First-principles data

| Compound | System | Method | Remark | ¹⁷O quadrupole coupling constant (C_Q) [MHz] |
|---|---|---|---|---|
| amorphous InGaZnO4 (cooled at 270 K/ps) | O atom (bonded to 1 In, 1 Ga and 2 Zn; 2.87 Å from the defect) at an O vacancy holding one H (charge -1; as H on metal; the missing O was bonded to 1 In, 1 Ga and 2 Zn; nearest metals Ga at 1.9 Å, Zn at 2.1 Å, In at 2.3 Å, Ga at 2.4 Å and Zn at 2.5 Å) | LAK on r²SCAN geometries | such values missed their lab check; a learned potential made the glass; metals trap two of the electrons, and in HSE06 such forms are almost never as stable as charge +1 | -3.15 |